Calculated properties

## a free-standing (100) film of 3 cation layers cut from polar orthorhombic (Pca21) Hf0.5Zr0.5O2, polar axis c, Hf and Zr in alternate planes, bare
r²SCAN+rVV10 results
remark: not checked against measurements; it may have no barrier to the lower form; only metastable
⟨M–O⟩ bond length of 2-coordinated O at the positive polar (P⁺) termination: 2.02 Å
mean Bader partial charge on oxygen atoms bridging 2 cations at the face toward which the polarization points: -1.27 e
⟨M–O⟩ bond length of 3-coordinated O at the positive polar (P⁺) termination: 2.09 Å
mean Bader partial charge on oxygen atoms bridging 3 cations at the face toward which the polarization points: -1.33 e

## unsupported (110) slab of rutile SnO2 (space group P42/mnm) containing 2 cation layers, adsorbate-free
r²SCAN+rVV10 results
remark: not checked against measurements
mean d(M–O_2c) at the surface: 1.97 Å
Bader partial charge averaged over surface oxygen atoms bridging 2 cations: -1.20 e
mean d(M–O_3c) at the surface: 2.09 Å
Bader partial charge averaged over surface oxygen atoms bridging 3 cations: -1.28 e